According to r2SCAN, Ca5VO6 (space group C2/m, No. 12) has a density of 3.69 g/cm³, a formation energy ΔEcp relative to the most competing phases of 35 meV atom⁻¹ and a cohesive energy of 5.71 eV/atom.

According to r2SCAN, BaCa2RuO5 (space group Immm, No. 71) has a density of 5.29 g/cm³, a formation energy ΔEcp relative to the most competing phases of 39 meV atom⁻¹, a cohesive energy of 5.51 eV/atom and a total density of states (TDOS) at EF of 0.10 per eV per atom.

According to r2SCAN, Y2Ru2Ga (space group Immm, No. 71) has a density of 7.47 g/cm³, a formation energy ΔEcp relative to the most competing phases of 9 meV atom⁻¹, a cohesive energy of 5.24 eV/atom and a total density of states (TDOS) at EF of 0.71 per eV per atom.

At the r2SCAN level, Hg6Cd30O32(PO4) (space group Cm, No. 8) (non-spin-polarized) shows a density of 8.56 g/cm³, a cohesive energy of 3.00 eV/atom and a total density of states (TDOS) at EF of 0.06 per eV per atom.

At the r2SCAN level, Co2VSi (space group I4/mmm) (no spin) shows a density of 7.48 g/cm³, a cohesive energy of 5.03 eV/atom and a total density of states (TDOS) at EF of 1.379 per eV per atom.

According to r²SCAN+U, SrCoRuO5 (space group P21/c, No. 14) has a density of 5.42 g/cm³ and a formation energy ΔEcp relative to the most competing phases of 60 meV atom⁻¹.

At the r2SCAN level, Mg2SeS (space group R-3m) shows a density of 3.48 g/cm³, a formation energy ΔEcp relative to the most competing phases of 19 meV atom⁻¹ and a cohesive energy of 3.78 eV/atom.

At the r2SCAN level, Pt5Ge2 (space group C2/c, No. 15) shows a density of 16.39 g/cm³, a formation energy ΔEcp relative to the most competing phases of 4 meV atom⁻¹, a cohesive energy of 5.51 eV/atom and a total density of states (TDOS) at EF of 0.47 per eV per atom.

According to r²SCAN+U, Bi7Cu16O28(PO4) (space group C2, No. 5) has a density of 7.74 g/cm³ and a formation energy ΔEcp relative to the most competing phases of 93 meV atom⁻¹.

According to PBEsol, Sc3OsC4 (space group Immm, No. 71) has a density of 6.87 g/cm³, a formation energy ΔEcp relative to the most competing phases of -17 meV atom⁻¹ and a total density of states (TDOS) at EF of 0.33 per eV per atom.

At the r²SCAN+rVV10 level, Gd7Ir2Te2 (space group Imm2, No. 44) shows a density of 9.59 g/cm³, a formation energy ΔEcp relative to the most competing phases of -1 meV atom⁻¹, a cohesive energy of 5.54 eV/atom and a total density of states (TDOS) at EF of 0.59 per eV per atom.

According to r2SCAN, Na7Ti16O32 (space group I-42m, No. 121) has a density of 3.75 g/cm³, a formation energy ΔEcp relative to the most competing phases of 51 meV atom⁻¹, a cohesive energy of 6.17 eV/atom and a total density of states (TDOS) at EF of 0.25 per eV per atom.

At the r2SCAN level, TiPt5Sb (space group P4/mmm, No. 123) shows a density of 16.00 g/cm³, a formation energy ΔEcp relative to the most competing phases of 13 meV atom⁻¹, a cohesive energy of 5.75 eV/atom and a total density of states (TDOS) at EF of 0.73 per eV per atom.

At the r2SCAN level, La2ZnNiO6 (space group R-3, No. 148) shows a density of 7.19 g/cm³, a formation energy ΔEcp relative to the most competing phases of -34 meV atom⁻¹ and a cohesive energy of 5.65 eV/atom.

At the r²SCAN+rVV10 level, LiCd4TeSe3 (space group R3m, No. 160) (non-spin-polarized) shows a density of 5.40 g/cm³, a cohesive energy of 2.55 eV/atom and a total density of states (TDOS) at EF of 0.255 per eV per atom.

When Nd2W3O12 (C2/c) is measured, the density is 7030 kg/m³. According to HSE06, Nd2W3O12 (space group C2/c, No. 15) has a density of 6.85 g/cm³ and a formation energy ΔEcp relative to the most competing phases of -23 meV atom⁻¹.

When InSe (P63/mmc) is measured, the density is 5.55 g/cm³ (hexagonal). At the r2SCAN level, β-InSe (space group P63/mmc, No. 194) shows a density of 5.21 g/cm³, a formation energy ΔEcp relative to the most competing phases of -61 meV atom⁻¹ and a cohesive energy of 3.14 eV/atom.

When Au2O3 (Fdd2) is measured, the density is 11.33 g/cm³. According to r2SCAN, Au2O3 (space group Fdd2) has a density of 11.08 g/cm³, a formation energy ΔEcp relative to the most competing phases of -46 meV atom⁻¹ and a cohesive energy of 3.22 eV/atom.

At the r²SCAN+rVV10 level, RbHgBr3 (space group C2/c, No. 15) shows a density of 5.03 g/cm³, a formation energy ΔEcp relative to the most competing phases of 30 meV atom⁻¹ and a cohesive energy of 2.33 eV/atom.

At the r2SCAN level, ZnPbAsP (space group I212121, No. 24) shows a density of 6.23 g/cm³, a formation energy ΔEcp relative to the most competing phases of 122 meV atom⁻¹, a cohesive energy of 2.73 eV/atom and a total density of states (TDOS) at EF of 0.00 per eV per atom.

At the r2SCAN level, LiV54 (space group P4/mmm) (no spin) shows a density of 6.27 g/cm³, a cohesive energy of 4.55 eV/atom and a total density of states (TDOS) at EF of 1.393 per eV per atom.

At the r2SCAN level, CaTi(SO4)3 (space group R3c, No. 161) shows a density of 2.52 g/cm³, a formation energy ΔEcp relative to the most competing phases of -3 meV atom⁻¹ and a cohesive energy of 4.98 eV/atom.

At the r2SCAN level, Lu2Ni2Pb (space group Cmmm, No. 65) shows a density of 11.40 g/cm³, a formation energy ΔEcp relative to the most competing phases of -19 meV atom⁻¹, a cohesive energy of 4.65 eV/atom and a total density of states (TDOS) at EF of 0.54 per eV per atom.

At the r2SCAN level, MoSe (space group P63/m, No. 176) shows a density of 5.99 g/cm³, a formation energy ΔEcp relative to the most competing phases of 58 meV atom⁻¹, a cohesive energy of 4.58 eV/atom and a total density of states (TDOS) at EF of 0.52 per eV per atom.

At the r2SCAN level, CrCoB3 (space group Cmcm, No. 63) shows a density of 6.21 g/cm³, a formation energy ΔEcp relative to the most competing phases of 6 meV atom⁻¹, a cohesive energy of 5.68 eV/atom and a total density of states (TDOS) at EF of 0.36 per eV per atom.

At the r²SCAN+rVV10 level, La2Rh3Si5 (space group Ibam, No. 72) shows a density of 6.95 g/cm³, a formation energy ΔEcp relative to the most competing phases of -2 meV atom⁻¹, a cohesive energy of 6.01 eV/atom and a total density of states (TDOS) at EF of 0.48 per eV per atom.

Experiment gives ZrC (Fm-3m) a density of 6.7 g/cm³ (ceramic, bulk density). Experiment gives ZrC (NaCl type, Fm-3m) a cohesive energy of 7.79 eV per atom. At the r2SCAN level, rock-salt ZrC (space group Fm-3m, No. 225) (non-spin-polarized) shows a density of 6.55 g/cm³, a cohesive energy of 7.65 eV/atom and a total density of states (TDOS) at EF of 0.128 per eV per atom.

According to r2SCAN, AgHg2InSe4 (space group I-42m, No. 121) has a density of 6.77 g/cm³, a cohesive energy of 2.43 eV/atom and a total density of states (TDOS) at EF of 0.003 per eV per atom.

According to r²SCAN+U, cubic CsMnF3 has a density of 5.00 g/cm³ and a formation energy ΔEcp relative to the most competing phases of -15 meV atom⁻¹.

At the r2SCAN level, Hf2AlN MAX phase (non-spin-polarized) shows a density of 10.57 g/cm³, a cohesive energy of 6.45 eV/atom and a total density of states (TDOS) at EF of 0.319 per eV per atom.

According to r2SCAN, Li4Cu3Mn5O16 (space group C2/m, No. 12) has a density of 4.57 g/cm³, a cohesive energy of 4.64 eV/atom and a total density of states (TDOS) at EF of 0.171 per eV per atom.

At the r²SCAN+rVV10 level, ErPdIn (space group P-62m, No. 189) shows a density of 10.30 g/cm³, a formation energy ΔEcp relative to the most competing phases of -31 meV atom⁻¹ and a total density of states (TDOS) at EF of 0.70 per eV per atom.